Formula & Symmetry & Functional & net magnetic moment μ [μB/atom] \\
\hline
CuTaS$_2$ & P$\bar{3}$m1 & r²SCAN & 0.00 \\